a free-standing (101) film of 6 cation layers cut from tetragonal (P42/nmc) HfO2 (indexed on a 3.6 × 3.6 × 5.2 Å cell, bare, doped with 1 N for O and 1 F for O per 45 Å² cell, dopants in the outermost cation layer) was studied in LDA on r²SCAN+rVV10 geometries (remark: not checked against measurements; the doped film is only metastable), where its solution energy (taking up HF and NH3 and giving off H2O) equals 0.991 eV per N and its vacuum-level offset of the doped film minus that of the undoped film (dopant-side face relative to the opposite face) equals -0.26 eV. a substrate-free Hf0.5Zr0.5O2 film with a thickness of 6 cation layers, cut parallel to the (001) plane of the polar Pca21 crystal (polar axis c, Hf and Zr in alternate planes, 1×2 cell, with 2 × (OH⁻ added on the positive face and H⁺ added on the negative face), doped with 2 N for O and 1 O vacancy per 53 Å² cell, dopants in the middle layers) was studied in PBEsol on r²SCAN+rVV10 geometries (remark: not checked against measurements; includes the doped film's leaving its phase), where its reaction energy for N doping by NH3 with H2O given off equals 2.329 eV per N.